Simulation summary

Li_i in amorphous Ti47N33O20, inserted into the largest voids, then relaxed, average over sites | PBEsol on r2SCAN geometries (remark: not checked against measurements; a learned potential made the glass) | formation energy in the Li-rich limit (bulk Li reference) -0.81 eV
Rh_i in amorphous MgAl2O4, net charge +3, Fermi energy at midgap, cell average over ground-state sites | HSE06 on r2SCAN geometries (remark: not checked against measurements; a learned potential made the glass) | solution energy relative to an isolated Rh atom -0.61 eV
amorphous InGaZnO4, one Kr atom, at one cell's lowest site, centred 1.67 Å from the nearest atom of the undisturbed glass, closest contact Kr to O 2.75 Å | rev-vdW-DF2 on r2SCAN+rVV10 geometries (remark: not checked against measurements; a learned potential made the glass; bonds of the glass change; the energy may include a settling of the glass) | incorporation energy relative to the isolated gas species (negative if bound) 1.84 eV
Ga2O3 with an amorphous structure, one N2 molecule, most favorable site in one cell, center to nearest glass atom 2.36 Å before insertion, shortest contact after insertion 2.37 Å for N–O | rev-vdW-DF2 on r2SCAN+rVV10 geometries (remark: not checked against measurements; a learned potential made the glass) | incorporation energy relative to the isolated gas species (negative if bound) 1.01 eV
ZrSi2 (space group Cmcm, no. 63), Cd_Si, most stable of the symmetry-inequivalent sites, chemical-potential limits from the pure elements or the onset of spontaneous vacancies, other compounds neglected | r2SCAN (remark: not checked against measurements) | solution energy of Cd under Zr-rich conditions, relative to bulk Cd -0.08 eV | solution energy of Cd under Si-rich conditions, relative to bulk Cd 0.72 eV
Ti2CN (space group I4_1/amd, no. 141), Mg_Ti, alloy with ordered site occupancies | RPBE on r2SCAN geometries (remark: not checked against measurements) | solution energy of Mg relative to bulk Mg and bulk Ti 2.53 eV
single La impurity atom in a bond-switched amorphous SiO2 network at ordinary density, net charge +3, Fermi energy at midgap, cell average over ground-state sites | r2SCAN (remark: not checked against measurements; the glass is a bond-switching model) | formation energy in the La-rich limit (bulk La reference) 0.26 eV | solution energy relative to an isolated La atom -3.67 eV
a-SiOₓ, x = 1.5, with a single W interstitial, net charge +2, Fermi energy at midgap, cell average over ground-state sites | PBEsol on r2SCAN geometries (remark: not checked against measurements; the glass is a bond-switching model; the glass settled further in some cells) | formation energy in the W-rich limit (bulk W reference) 6.89 eV | solution energy relative to an isolated W atom -2.25 eV
Mo_i in amorphous As2Se3, net charge +4, Fermi energy at midgap, cell average over ground-state sites | PBEsol on r2SCAN geometries (remark: not checked against measurements; a learned potential made the glass; the guest binds to a flaw of the glass in some cells) | formation energy in the Mo-rich limit (bulk Mo reference) 1.90 eV | solution energy relative to an isolated Mo atom -5.22 eV
HfC (space group Fm-3m, no. 225), bound Cl–vacancy pair, with the vacancy on the Hf site,, V_Hf-trapped Cl, 5 Hf/5 C coordination, host C relaxed away from lattice sites, V_Hf formation counted, Cl delivered by HCl with H2 evolved, pure Hf reference | r2SCAN+rVV10 on rescaled r2SCAN geometries (remark: not checked against measurements) | solution energy E_sol excluding zero-point energy 7.96 eV | heat of solution with the ZPE correction calculated in r2SCAN 7.96 eV
IrSi (space group Pnma), Nb on Si's site, rich limits set by the pure elements or spontaneous vacancies, ignoring other compounds | PBEsol on r2SCAN geometries (remark: not checked against measurements) | solution energy of Nb under Ir-rich conditions, relative to bulk Nb 0.27 eV | solution energy of Nb under Si-rich conditions, relative to bulk Nb 1.73 eV
La_i in amorphous TaN, inserted into the largest voids, then relaxed, average over sites | r2SCAN (remark: not checked against measurements; a learned potential made the glass; an estimate, as the glass settled further at some sites) | formation energy in the La-rich limit (bulk La reference) -0.17 eV
NiSi2 (space group Fm-3m), Sc on Si's site, rich limits set by the pure elements or spontaneous vacancies, ignoring other compounds | optB86b-vdW on r2SCAN geometries (remark: not checked against measurements) | solution energy of Sc under Ni-rich conditions, relative to bulk Sc -1.23 eV | solution energy of Sc under Si-rich conditions, relative to bulk Sc -0.74 eV
RhSi (space group Pnma, no. 62), Cd_Rh, chemical potentials bounded by the elemental phases or spontaneous vacancy formation, competing compounds not considered | optB86b-vdW on r2SCAN geometries (remark: not checked against measurements) | solution energy of Cd under Rh-rich conditions, relative to bulk Cd 2.67 eV | solution energy of Cd under Si-rich conditions, relative to bulk Cd 1.10 eV
RuSi (space group Pm-3m), Ir on Ru's site, rich limits set by the pure elements or spontaneous vacancies, ignoring other compounds | PBEsol on r2SCAN geometries (remark: not checked against measurements) | solution energy of Ir under Ru-rich conditions, relative to bulk Ir -0.01 eV | solution energy of Ir under Si-rich conditions, relative to bulk Ir -0.93 eV
MoC (space group P-6m2, no. 187), W_Mo, chemical potentials bounded by the elemental phases or spontaneous vacancy formation, competing compounds not considered | RPBE on r2SCAN geometries (remark: not checked against measurements) | solution energy of W under Mo-rich conditions, relative to bulk W -0.03 eV | solution energy of W under C-rich conditions, relative to bulk W -0.40 eV